First-principles data

Formula  Space group  System  Theory  Remark  Formation energy relative to the most stable N site in the extreme Al-rich limit, where a native defect has zero formation energy [eV]  Formation energy relative to the most stable N site in the extreme Lu-rich limit, where a native defect has zero formation energy [eV]  ΔE_f relative to the most stable N site (midpoint chemical potentials) [eV]
Al2Lu  Fd-3m  nitrogen–vacancy defect pair (N_i–V_Al)  DFT (PBEsol)  not checked against measurements  2.02  1.00  1.51